Nd2Zn17 in R-3m | r²SCAN | plasma energy (a): 4.2 eV | plasma energy (c): 4.4 eV
NaMgAs in P4/nmm, free holes | r²SCAN with spin–orbit coupling | highest power factor over relaxation time (300 K): 17 ×10¹⁰ W/(m K² s) | highest power factor over relaxation time (600 K): 40 ×10¹⁰ W/(m K² s) | highest power factor over relaxation time (900 K): 59 ×10¹⁰ W/(m K² s)